DFT results

AM05 predicts that Bi substituting for Na (next to 8 Na) in Na5Li3 [Im-3m] (1 in 20) (remark: doubtful: it includes the strain energy of another functional's geometry) has a ΔE_sub of -1.03 eV. PET-OMat-S (machine-learned potential) gives an aluminum atom occupying a silicon lattice site (site 5 of 5) in Si5C7 [#6] (sublattice concentration 1/20) a ΔE_sub of 1.02 eV. PBEsol predicts that a europium atom occupying a barium lattice site in BaFeNiP2 [#44] (sublattice concentration 1/6) has a ΔE_sub of 0.03 eV. HSE06 gives O substituting for F in LaSF [P-6m2] (1 in 18) (remark: doubtful: it includes the strain energy of another functional's geometry) a ΔE_sub of 3.46 eV. r2SCAN gives Te substituting for S in Ag3SbS2Se2 [C2] (1 in 8) a ΔE_sub of 0.41 eV. r2SCAN predicts that a silicon atom occupying an aluminum lattice site (7-fold site) in SrCu2Al3 [#63] (sublattice concentration 1/12) has a ΔE_sub of 0.20 eV. HSE06 gives an iron atom occupying an indium lattice site (site 3 of 3) in In6NPAs4 [#5] (sublattice concentration 1/24) (remark: doubtful: it includes the strain energy of another functional's geometry) a ΔE_sub of 0.73 eV. r2SCAN+rVV10 predicts that an iron atom occupying a manganese lattice site in thortveitite-type Mn2P2O7 (sublattice concentration 1/8) (remark: not the ground state) has a ΔE_sub of 1.69 eV. HSE06 predicts that a silicon atom occupying a germanium lattice site (site 2 of 2) in HfGe3O8 [#12] (sublattice concentration 1/9) (remark: doubtful: it includes the strain energy of another functional's geometry) has a ΔE_sub of -2.89 eV. PBEsol predicts that a germanium atom occupying a zinc lattice site in Zn2SiO4-II (sublattice concentration 1/8) has a ΔE_sub of 1.94 eV. r2SCAN+rVV10 predicts that Se substituting for Te (site 1 of 2) in W3S4Te2 [Cm] (1 in 6) has a ΔE_sub of -0.95 eV. SevenNet-0 (machine-learned potential) gives a chlorine atom occupying an oxygen lattice site in ScAl2CNO [#166] (sublattice concentration 1/8) a ΔE_sub of 4.14 eV. r2SCAN predicts that a lead atom occupying an aluminum lattice site (next to 3 C) in Al6C3N2 [#166] (sublattice concentration 1/18) has a ΔE_sub of 5.52 eV. SevenNet-l3i5 (machine-learned potential) predicts that a cadmium atom occupying a scandium lattice site in CsCl-type ScAu (sublattice concentration 1/16) has a ΔE_sub of 0.75 eV. r2SCAN predicts that a cadmium atom occupying a magnesium lattice site in SrMg4Y3 [#123] (sublattice concentration 1/16) has a ΔE_sub of -0.61 eV. HSE06 gives a tungsten atom occupying a platinum lattice site in Ti3Pt [#223] (sublattice concentration 1/8) (remark: doubtful: it includes the strain energy of another functional's geometry) a ΔE_sub of 3.61 eV. PBEsol gives a cadmium atom occupying a germanium lattice site (5-fold site) in orthorhombic CaGe2O5 (sublattice concentration 1/8) a ΔE_sub of 5.10 eV. LDA gives a lead atom occupying a tin lattice site in ZnSnPSb [#24] (sublattice concentration 1/8) (remark: doubtful: it includes the strain energy of another functional's geometry) a ΔE_sub of 0.63 eV. SevenNet-l3i5 (machine-learned potential) predicts that a cobalt atom occupying an aluminum lattice site in AgCdAlTe3 [#8] (sublattice concentration 1/6) has a ΔE_sub of 1.90 eV. r2SCAN predicts that a zirconium atom occupying a barium lattice site (4-fold site) in palmierite-type Ba3Nb2O8 [#166] (sublattice concentration 1/6) has a ΔE_sub of 4.42 eV. PET-OMAD-S (machine-learned potential) gives an indium atom occupying a silicon lattice site in NbNiSi [#129] (sublattice concentration 1/8) (remark: doubtful: the cell isn't fully relaxed) a ΔE_sub of 3.01 eV. GAM predicts that an ytterbium atom occupying a calcium lattice site (site 1 of 2) in Ca2InGaN2 [#99] (sublattice concentration 1/8) has a ΔE_sub of -0.42 eV. r2SCAN+SOC gives a lanthanum atom occupying an yttrium lattice site in YZrZn2 [#225] (sublattice concentration 1/8) a ΔE_sub of 0.68 eV. PET-MAD-S 1.6 (machine-learned potential) predicts that a lead atom occupying a titanium lattice site in Ti2C [#141] (sublattice concentration 1/16) has a ΔE_sub of 3.17 eV.